gas-phase abstraction Ru(acac)3 + OH → Ru(CH3C(O)CHC(CH2)O)(acac)2 + H2O, acac: acetylacetonate by ωB97M-V//ωB97X-D3(BJ) (remark: this method missed its lab check on transition metals' reaction enthalpies) -> enthalpy of reaction at 298 K -99.0 kJ mol⁻¹, reaction free energy ΔG at 100 °C and 1 bar -100.7 kJ mol⁻¹, reaction free energy ΔG at 200 °C and 1 bar -101.4 kJ mol⁻¹, reaction free energy ΔG at 300 °C and 1 bar -102.1 kJ mol⁻¹, reaction free energy ΔG at 400 °C and 1 bar -102.9 kJ mol⁻¹
protolysis reaction Ga(C2H5)3(g) + CH3C(O)OH(g) → Ga(CH3C(O)O)(C2H5)2(g) + C2H6(g) by CCSD(T)//ωB97X-D3(BJ) -> enthalpy of reaction at 298 K -170.3 kJ mol⁻¹
bimolecular gas-phase exchange SiBr4 + SiH(CH3)3 → SiHBr3 + SiBr(CH3)3 by PW6B95-D3(BJ)//ωB97X-D3(BJ) (remark: not checked against measurements) -> enthalpy of reaction at 298 K -29.6 kJ mol⁻¹
bimolecular gas-phase exchange CoCl2 + SiH2I2 → CoClI + SiH2ClI by PW6B95-D3(BJ)//ωB97X-D3(BJ) (remark: not checked against measurements) -> enthalpy of reaction at 298 K -29.2 kJ mol⁻¹
protonolysis reaction SiF4(g) + HBr(g) → SiBrF3(g) + HF(g) by ωB97M-V//ωB97X-D3(BJ) -> enthalpy of reaction at 298 K 64.6 kJ mol⁻¹, reaction free energy ΔG at 100 °C and 1 bar 60.7 kJ mol⁻¹, reaction free energy ΔG at 200 °C and 1 bar 59.5 kJ mol⁻¹, reaction free energy ΔG at 300 °C and 1 bar 58.2 kJ mol⁻¹, reaction free energy ΔG at 400 °C and 1 bar 56.9 kJ mol⁻¹
gas-phase ligand exchange TaH3Cp2 + Al(CH3)3 → TaH3(CH3)Cp + Al(CH3)2Cp by ωB97M-V//ωB97X-D3(BJ) (remark: not checked against measurements) -> enthalpy of reaction at 298 K 187.8 kJ mol⁻¹, reaction free energy ΔG at 100 °C and 1 bar 174.8 kJ mol⁻¹, reaction free energy ΔG at 200 °C and 1 bar 170.8 kJ mol⁻¹, reaction free energy ΔG at 300 °C and 1 bar 166.7 kJ mol⁻¹, reaction free energy ΔG at 400 °C and 1 bar 162.5 kJ mol⁻¹
protonolysis reaction HfFI3(g) + HF(g) → HfF2I2(g) + HI(g) by PW6B95-D3(BJ)//ωB97X-D3(BJ) (remark: the same calculation in ωB97M-V missed its lab check on transition metals' reaction enthalpies) -> enthalpy of reaction at 298 K -34.1 kJ mol⁻¹
the gas-phase ligand exchange WH(O)Cl3 + SiH4 → WH2(O)Cl2 + SiH3Cl by PW6B95-D3(BJ)//ωB97X-D3(BJ) (remark: not checked against measurements) -> enthalpy of reaction at 298 K -11.0 kJ mol⁻¹